K3Cd2Cl2F5 in I4/mmm, tetragonal
functional: r2SCAN
conduction-band density-of-states effective mass: 0.51 m0
Nc at 300 K: 9e+18 per cm³
energy difference between the first and second conduction bands: 1.35 eV
mh*: 3.5 m0
DOS effective mass m*_DOS (holes): 10 m0
Nv at 300 K: 8.4e+20 per cm³

stannite-type Cu2HgSiTe4
functional: r²SCAN+rVV10
conduction-band density-of-states effective mass: 0.25 m0
Nc at 300 K: 3.2e+18 per cm³
energy difference between the first and second conduction bands: 1.20 eV
mh*: 0.46 m0
DOS effective mass m*_DOS (holes): 1.0 m0
Nv at 300 K: 2.6e+19 per cm³

holmium orthocobaltite in Pnma, orthorhombic
functional: r²SCAN+U
conduction-band density-of-states effective mass: 3.1 m0
Nc at 300 K: 1.4e+20 per cm³
energy difference between the first and second conduction bands: 0.00 eV
mh*: 6.1 m0
DOS effective mass m*_DOS (holes): 21 m0
Nv at 300 K: 2.5e+21 per cm³

Ba6CmO8 in Fm-3m, cubic
functional: r2SCAN
conduction-band density-of-states effective mass: 2.2 m0
Nc at 300 K: 8.4e+19 per cm³
energy of the next same-spin conduction band above the lowest conduction band: 2.12 eV
energy offset to the CBM of the other spin channel: 2.07 eV
mh*: 3.3 m0
DOS effective mass m*_DOS (holes): 6.7 m0